With HISS+SOC, we obtain for a sheet of Hf2S3Se in Pm, #6 (1 ML) a mean electron effective mass of 0.40 m_e.
With r2SCAN meta-GGA, we obtain for Cd substituting for Al (site 1 of 3) in Sr2MgIn3Al4 in P-4m2 (1 in 16) a density of states within about 0.4 eV of the Fermi level of 0.248 states/eV per atom.
Calculations on Y2NbVO8 in I-4m2, #119 with LAK (remark: doubtful: it includes the strain energy of another functional's geometry) yield an energy of mixing from YVO4 and YNbO4 in the I41/amd structure of 1.847 meV/atom.
Calculations on Sc2V2Ge2N in I4/mmm, #139 with r2SCAN meta-GGA yield a lattice constant a of 3.904 Å and a lattice constant c of 13.98 Å.
With DFT (PBEsol), we obtain for V4Co3Os in Im-3m, #229 a net magnetic moment of 0.77 μB/atom.
Calculations on Ti4SiC2S in Amm2 with r2SCAN meta-GGA yield a volume of 12.7 Å³/atom.
Calculations on V substituting for Cd in cinnabar-type CdTe in P3121 (1 in 12) with mTASK yield a net spin moment of the cell of 3 μB and a largest spin moment on one atom of 2.872 μB.
Calculations on an YScCSe(11-20) slab in R3m, #160 (7.1 Å thick film) with EV93 yield an ionization energy of 3.54 eV.